Calculated properties

Within r2SCAN+D3(BJ), AuLaS₃ (#11) is found to have a computed energy gap of 1.20 eV.
S₂Zr (#12) was studied in evGW0@r2SCAN, where its computed energy gap equals 1.95 eV. Experimentally, S2Zr (P-3m1) has a band gap of 1.82 eV.
Al₂InN₃ (#164) was studied in optB88-vdW, where its computed energy gap equals 2.33 eV.
Within DSH, CdS₂Zn (#115) is found to have a computed energy gap of 2.96 eV.
Within AM05, F₄LaTl (#123) is found to have a computed energy gap of 4.09 eV.
Within GGA-PBEsol, LaAuGa6 (P4/mmm) (+2% biaxial strain in the (100) plane) is found to have a computed energy gap of 0.00 eV.
Within HSE, P₅Ta₃ (#63) (+3% equibiaxial strain in (010), other strain components zero) is found to have a computed energy gap of 0.00 eV.
Within HSE, HgMg₃Te₄ (#6) (at the lattice parameters of Cd₃HgTe₄) is found to have a computed energy gap of 1.76 eV.
Within HSE, Cu₃NiPdSc (#160) is found to have a computed energy gap of 0.00 eV.
Within PBEsol+DMFT, Ni2In-type CoGeMn (ε_biax = +1.6% in the (101̄0) plane) is found to have a computed energy gap of 0.00 eV.
ZrGe3S2Se6 (Pm) was studied in r2SCAN+D3(BJ), where its computed energy gap equals 0.00 eV.
CoCs₂F₆ (#225) was studied in HSE (remark: doubtful: the run may have ended in a false, metastable or unconverged electronic or spin state), where its computed energy gap equals 3.23 eV.
MgSnAs2 (Pna21) (on the lattice of MgGeAs2) was studied in DD-r2SCANH, where its computed energy gap equals 2.02 eV.
rutile-type ZrO2 (P42/mnm) (at 6 GPa) was studied in HSE, where its computed energy gap equals 5.25 eV. Measurements on ZrO2 (phase not stated) at ambient pressure find a band gap of 5.8 eV (indirect).
AlGaSSe₂ (#9) was studied in DD-RSH-CAM, where its computed energy gap equals 3.74 eV.
Within LDA, Ga₂InSbTe₆ (#8) is found to have a computed energy gap of 0.00 eV.
Within AM05, In₂MgO₆Zn₂ (#160) is found to have a computed energy gap of 1.17 eV.
Within DD-RSH-CAM, Cu₃S₂TaTe₂ (#35) is found to have a computed energy gap of 2.12 eV.
Within r²SCAN, ILiMgTe (#160) is found to have a computed energy gap of 3.42 eV.
Within mBEEF, CN (Pnnm) (-4.5% biaxial strain in the (010) plane, other dimensions held) is found to have a computed energy gap of 4.69 eV.
Within HSE, AuTa₄ (#87) (+2% equibiaxial strain in (110), other strain components zero) is found to have a computed energy gap of 0.00 eV.
CuORb (#139) was studied in LDA, where its computed energy gap equals 1.05 eV.
Within PBEsol+DMFT, Cr₃N (#187) (at the lattice parameters of Co₃N) is found to have a computed energy gap of 0.00 eV.
Within HSE, NbPt2 (Immm) (+1.6% biaxial strain in the (001) plane) is found to have a computed energy gap of 0.00 eV.
rock-salt NZr (ε_biax = -2.4% in the (111) plane) was studied in GW (G0W0@PBEsol), where its computed energy gap equals 0.00 eV. In experiments on unstrained NZr (NaCl type, Fm-3m), the band gap is 0 eV (a metal, no gap).
Within r2SCAN+SOC, HfN₄Nb₂Ru (#156) is found to have a computed energy gap of 0.00 eV.
zinc-blende MgSe (F-43m) (-1.5% biaxial strain in the (001) plane) was studied in HSE, where its computed energy gap equals 3.63 eV. In experiments on unstrained MgSe (zincblende, F-43m), the band gap is 4.0 eV.
Within HSE, laitakarite (Bi₄Se₃) is found to have a computed energy gap of 0.00 eV.
half-Heusler GePtTi (#216) (ε_biax = +1.6% in the (001) plane) was studied in HSE, where its computed energy gap equals 1.51 eV.
sphalerite TeZn (pressurized to 4 GPa) was studied in DD-r2SCANH, where its computed energy gap equals 2.88 eV. Measurements on TeZn (F-43m) at ambient pressure find a band gap of 2.28 eV (298 K).
NbS₈W₃ (#166) was studied in LDA, where its computed energy gap equals 0.00 eV.
Within r²SCAN, GeMoO₂ (#166) is found to have a computed energy gap of 0.00 eV.